Computed values

LaIrIn4 (Cmcm, no. 63)
functional: r²SCAN
C44: 28.2 GPa
C55: 57.4 GPa
C66: 32.9 GPa